Within PBEsol, AlInNSb (#25) is found to have a near-Fermi-level density of states (DOS, window half-width ≈ 0.2 eV) of 0.289 states/eV per atom and an avg. Fermi velocity v_F of 7.605 10⁵ m/s.

Within PBE, Au2PbPSb (#38) (+4.5% equibiaxial strain in (001)) is found to have a near-Fermi-level density of states (DOS, window half-width ≈ 0.2 eV) of 0.480 states/eV per atom, a strain energy E_s of 26.81 meV atom⁻¹ and a half-trace of the in-plane stress tensor (compression negative) of 3.023 GPa.

Within r²SCAN, the Ru-Al compound Ru2Al3 (#139) (remark: doubtful) is found to have a near-Fermi-level density of states (DOS, window half-width ≈ 0.2 eV) of 0.249 states/eV per atom.

ordered Al0.5In0.5BSb2 (#16) was studied in LDA, where its near-Fermi-level density of states (DOS, window half-width ≈ 0.2 eV) equals 0.388 states/eV per atom.